Calculated properties

α-cristobalite SiO2(101) with 4.9 single silanols per nm², reaction O-SiH3* + MeOH → O-SiH2(OMe)* + H2 (co-reactant's ligand exchange; following O-H* + SiH3(NiPr2) → O-SiH3* + HNiPr2; the grafted Si is bonded to one O of the surface), 1.63 nm² cell
functional: transition-state theory on HSE06-D3(BJ)//r2SCAN+rVV10 with a CCSD(T) cluster correction
remark: r2SCAN+rVV10 missed its lab check on barriers; a higher saddle may lie on the way
lg(k/s⁻¹) for passage over the barrier from the adsorbed state at 300 °C: -3.3
lg(k/s⁻¹) for passage over the barrier from the adsorbed state at 400 °C: -1.3

HfZrO4 (space group Pc), silicon–tantalum defect pair (Si_Hf–Ta_Hf), polar orthorhombic phase, Hf and Zr in alternate (001) planes, charge 0, spin 1/2, about C1 symmetry, nucleus: O with 1 Ta at 1.95 Å and 2 Zr at 2.03 to 2.11 Å, 1.95 Å from the atom with the most spin
functional: hybrid DFT (HSE06)
remark: this charge is never the stable one
smallest-magnitude principal value of the ¹⁷O hyperfine tensor: -0.55 MHz
¹⁷O A-tensor eigenvalue of intermediate magnitude: 4.51 MHz
largest-magnitude principal value of the ¹⁷O hyperfine tensor: 6.94 MHz
A_iso^core(¹⁷O): -0.42 MHz

diffusive transport of tungsten along the Ir(111)/TiN(111) coincidence interface (TiN terminated by Ti), 16:13 coincidence cell, rotation angle 13.9°, TiN strained by 0.8% and 0.8%
functional: RPBE
remark: the same calculation in r2SCAN missed its lab check; an idealized interface
relative stability of substitutional W (energy above the lowest-energy W state there): 0.00 eV

alpha-Al2O3 (space group R-3c), F on O's site next to Zr on Al's site, charge +1, spin 1/2, about C1 symmetry, nucleus: O with 3 Al at 1.84 to 1.95 Å and 1 Zr at 2.08 Å, 2.08 Å from the atom with the most spin
functional: DD-PBE0 on HSE06 geometries
¹⁷O A_iso: -0.24 MHz
¹⁷O anisotropic hfi parameter (A∥ − a)/2: -4.42 MHz
nuclear quadrupole coupling constant of ¹⁷O: -2.46 MHz
N↑ − N↓ in the atom's Voronoi cell: 0.048 electrons

rutile TiO2 with 1 Ti replaced by Be and 2 by Sb in a supercell of 16 formula units, most stable ordering identified (P1), optimized at zero stress, undistorted rutile axes labeled so that a ≤ b
functional: PBEsol on r2SCAN+rVV10 geometries
remark: not checked against measurements; the rutile cell is partly reconstructed; the rutile cell can't hold a distortion that may lower it
mean Born effective charge Z*aa of Ti: 5.68 e
average Born effective charge of Ti along the b axis: 5.70 e
site-averaged BEC of Ti along c: 7.09 e
mean Born effective charge Z*aa of Sb: 5.78 e
average Born effective charge of Sb along the b axis: 5.92 e
site-averaged BEC of Sb along c: 5.31 e

amorphous ZrSiO4, one N2 molecule, at one cell's bottleneck, centred 1.91 Å from the nearest atom of the undisturbed glass, closest contact N to O 2.21 Å, at the transition state
functional: r2SCAN+rVV10
remark: a learned potential made the glass; bonds of the glass change; what the saddle joins is unconfirmed; the barrier is only a lower bound for its path
harmonic vibrational frequency of the guest's highest mode with the glass atoms frozen: 2390 cm^-1
harmonic wavenumber ν̃ of the 2nd highest guest mode in a rigid glass matrix: 440 cm^-1
rigid-host harmonic frequency ω of guest mode 3 (in descending order of frequency): 340 cm^-1
4th highest harmonic vibrational wavenumber of the guest in the rigid glass: 320 cm^-1
5th highest harmonic vibrational wavenumber of the guest in the rigid glass: 240 cm^-1

trigonal LiNbO3, gadolinium-for-niobium substitution (Gd_Nb)
functional: G0W0@r2SCAN + r2SCAN relaxation energies
remark: the host's gap is unsure; the carriers probably lie mostly on the host's atoms; not converged with the cell's size; not checked against measurements; 4f levels left out
ε(+2/+4) − Ev: 1.13 eV
ε(−2/+2) − Ev: 1.35 eV

CH3CH2OH* → CH2CH2OH* + H* on Ru(0001) precovered with 1.3 dmpd nm⁻², 1.59 nm² cell, dmpd: 2,4-dimethylpentadienyl
functional: harmonic transition-state theory on RPBE//rev-vdW-DF2
log10 kb (s⁻¹ per site, unit coverages) at 300 °C: 6.4

NbP (space group I41md), NbAs-type structure, in tension along [001], other stresses relaxed
functional: DFT (r2SCAN)
volume change at 1% tensile strain: 0.5 %
volume change at 2.5% tensile strain: 1.2 %
volume change at 5% tensile strain: 2.5 %
volume change at 7.5% tensile strain: 3.7 %
volume change at 10% tensile strain: 4.9 %
volume change at 12.5% tensile strain: 6.1 %

alpha-WB
functional: RPBE
remark: not checked against measurements
Sharvin conductance per unit area through the (001) plane: 0.562 ×10¹⁵ S/m²
Sharvin conductance per unit area through the (100) plane: 0.768 ×10¹⁵ S/m²
Sharvin conductance per unit area through the (110) plane: 0.739 ×10¹⁵ S/m²
Sharvin conductance per unit area through the (101) plane: 0.764 ×10¹⁵ S/m²
Sharvin conductance per unit area through the (111) plane: 0.738 ×10¹⁵ S/m²
average Sharvin conductance per unit area over all plane orientations: 0.705 ×10¹⁵ S/m²

cubic GaAs (space group F-43m), O_i at the 90° Ga-core Shockley partial, Burgers vector 1/6⟨112⟩, line along ⟨110⟩, glide plane (111), core structure: glide set, with the double-period reconstruction, one defect per 16.0 Å of line
functional: HSE06 on r2SCAN geometries
remark: not checked against measurements
ground-state charge of the core-segregated defect with EF at the middle of the band gap: 2 e
equilibrium charge state q in the bulk for EF = E_VBM + Eg/2: 0.00 e
charge transition level ε(0/-2) in the bulk, relative to the VBM: 1.26 eV

[Mg(C4H3O6)(H2O)4]- (solvent: water), octahedral, singlet, ligand bound by 1 alcohol O and 1 alcohol OH, protonated at coordinated alcohol O; ligand, in any protonation state: L-tartrate
functional: ωB97M-V/SMD//B3LYP-D4 with 12 explicit outer waters
total outer-water charge (IAO): -0.24 e

NH2/H-terminated Si(100)-(2×1) (one of each per dimer, all NH2 on the same side of the dimer row), band of the symmetric N-H stretch of NH2 bonded to Si (the higher in wavenumber of 2 such; one mode per cell) at the reacting site after the step N-H* + MoO2Cl2 → N-MoO2Cl* + HCl, simulation cell of 1.2 nm²
functional: rev-vdW-DF2
remark: not checked against measurements; the product may have lower forms
IIR per cell (E ⊥ surface): 1.8 km/mol

reaction Hf(Cp)* → Hf(cyclo[CCHCHCHCH])* + H* on Hf/N-terminated HfN(100)
functional: rev-vdW-DF2
remark: this method missed its lab check
intrinsic activation energy of the surface step, from the adsorbed reactant: 1.20 eV

product complex of the gas-phase protolysis Ir(hfac)(CO)2 + HCl → IrCl(CO)2 + Hhfac, singlet; Hhfac: hexafluoroacetylacetone (enol), hfac: hexafluoroacetylacetonate
functional: r2SCAN-D4//ωB97X-D3(BJ)
remark: not checked against measurements
H(298 K) − ΣH(free reactants, 298 K): -7.4 kJ/mol

the reaction Mo(N(CH3)2)4* → Mo(N(CH3)2)3* + N(CH3)2* on Mo(110) precovered with 14.3 Zn per nm², 1.75 nm² cell
functional: rev-vdW-DF2
remark: DFT didn't follow the whole path
dTS(Mo-N), breaking bond: 2.95 Å
imaginary frequency of the transition state (magnitude, rigid slab): 51 cm^-1
total net Bader charge of the adsorbed species in the TS geometry: -0.46 e
zero-point energy correction to the forward activation energy: 0.01 eV